Q: What does DFT (PBEsol) give for an aluminum atom occupying a cobalt lattice site (Al_Co) in L12-ordered CoPt3 (on 1 of 8 sublattice sites)?
A: The unit-cell parameter a is 3.835 Å, the average distance from the impurity site to the 12 nearest atoms is 2.723 Å and the per-atom volume change ΔV/V0 is 0.574 %.

Task: estimate the DFT (r2SCAN) result for Ge5 Sn1 [P21, No. 4].
Answer: unit-cell parameter a 6.039 Å, b-axis lattice constant 6.117 Å and cell length c 7.336 Å

Q: What does DFT (r2SCAN) give for V substituting for Cr (site 3 of 3) in MoCr7 [R-3m] (1 in 28)?
A: The unit-cell parameter a is 8.146 Å, the cell length c is 10.00 Å, the average distance from the impurity site to the 14 nearest atoms is 2.681 Å and the per-atom volume change ΔV/V0 is 0.413 %.

Task: estimate the DFT (r2SCAN) result for Al2 C1 N1 Ta4 [P-3m1, No. 164].
Answer: unit-cell parameter a 3.015 Å and cell length c 14.22 Å